Simulation summary

rev-vdW-DF2 run on reaction MeCpH* → (MeCp)* + H* on Hf/N-terminated HfN(100), MeCpH: 1-methylcyclopentadiene finished: TS C···H distance (bond cleavage) = 1.57 Å, magnitude of the imaginary vibrational wavenumber at the saddle point, slab kept rigid = 834 cm-1, net QTAIM charge on the adsorbate in the transition state = -1.12 e, ΔZPE‡ (forward) = -0.14 eV
rev-vdW-DF2 run on dissociation of adsorbed CH₃CCHCCH₂ into CH₃CCHCCH* and H* on Al-terminated NiAl(100) finished: TS C···H distance (bond cleavage) = 1.78 Å, magnitude of the imaginary vibrational wavenumber at the saddle point, slab kept rigid = 869 cm-1, net QTAIM charge on the adsorbate in the transition state = -3.21 e, ΔZPE‡ (forward) = -0.19 eV
rev-vdW-DF2 run on reaction Co(Me-amd)2* → Co(CH3NC(CH2)NCH3)(Me-amd)* + H* on Si-terminated CoSi2(111) precovered with 6.1 Co per nm², 1.49 nm² cell, Me-amd: N,N'-dimethylacetamidinate (remark: the program warned about an electronic state) finished: TS C···H distance (bond cleavage) = 1.73 Å, magnitude of the imaginary vibrational wavenumber at the saddle point, slab kept rigid = 268 cm-1, net QTAIM charge on the adsorbate in the transition state = -0.75 e, ΔZPE‡ (forward) = -0.13 eV
rev-vdW-DF2 run on reaction CH₃CHC* → CH₂CHC* + H* on Al-terminated D023-ZrAl₃(110) finished: TS C···H distance (bond cleavage) = 1.67 Å, magnitude of the imaginary vibrational wavenumber at the saddle point, slab kept rigid = 1140 cm-1, net QTAIM charge on the adsorbate in the transition state = -2.42 e, ΔZPE‡ (forward) = -0.17 eV